Computed values

According to r²SCAN ΔSCF on r²SCAN+rVV10 geometries, a surface Hf atom (bonded to 3 O and 4 F, and to N of the adsorbate; 2.2 Å below the adsorbate-free surface's top heavy atom) beside intact adsorbed N2H4 on fluorinated (-111) surface of monoclinic HfO2 with 18.3 F atoms per nm² (surface concentration Γ = 0.76 nm⁻²) (remark: its lab check passed, but had no case like this; the surface is metastable, as it has a lower form; a bond of the surface opens; less sure for a transition metal in a compound) has a Hf 4f7/2 chemical shift referenced to the substrate's own Hf 4f7/2 line of 0.88 eV, an initial-state contribution to the Hf 4f7/2 core-level shift relative to the substrate peak of 0.65 eV and a final-state (screening) contribution to the Hf 4f7/2 binding energy shift from the substrate line of 0.23 eV.